Within SCAN, a neutral Al-on-Ta antisite in TiTaAl6 (space group P4/mmm) (32-atom cell) is found to have an electronic DOS in a window of about ±0.4 eV centered on the Fermi energy of 0.308 states/eV per atom.

Within DFT (r2SCAN), a Sb substitutional on Sn (Sb$_{\mathrm{Sn}}$) (site 2 of 2) in NbSn$_2$ (space group Fddd) (12.5% Sb doping) is found to have an electronic DOS in a window of about ±0.4 eV centered on the Fermi energy of 0.451 states/eV per atom.

A Sb substitutional on Sn (Sb$_{\mathrm{Sn}}$) in ordered Au$_3$Sn$_{0.5}$Ge$_{0.5}$ (space group Pmm2) (1/4 substitution) was studied in PBE+D3, where its electronic DOS in a window of about ±0.4 eV centered on the Fermi energy equals 0.291 states/eV per atom.

Within DFT (r2SCAN), a Zr substitutional on Na (Zr$_{\mathrm{Na}}$) in NaTh$_3$ (space group Pm$\bar{3}$m) (1/8 substitution) is found to have an electronic DOS in a window of about ±0.4 eV centered on the Fermi energy of 1.373 states/eV per atom.